{"formula": "Na3YNp2Se6", "sg": "C2/m", "xc": "r2SCAN+rVV10", "sizes of spin moments (with spin-orbit coupling, Np) [μB]": 3.58, "net spin moment (with spin-orbit coupling) [μB per formula unit]": 7.74}
{"formula": "TlPbCeCl6", "sg": "P-31c, trigonal", "xc": "r2SCAN+U", "sizes of spin moments (with spin-orbit coupling, Ce) [μB]": 0.98, "net spin moment (with spin-orbit coupling) [μB per formula unit]": 0.99}
{"formula": "CeBiO2Cl2", "sg": "P4mm, tetragonal", "xc": "r2SCAN+U", "sizes of spin moments (with spin-orbit coupling, Ce) [μB]": 0.93, "net spin moment (with spin-orbit coupling) [μB per formula unit]": 0.99}
{"formula": "InCrTaO6", "sg": "P42nm, tetragonal", "xc": "r2SCAN+U", "sizes of spin moments (with spin-orbit coupling, Cr) [μB]": 1.78, "net spin moment (with spin-orbit coupling) [μB per formula unit]": 2.00}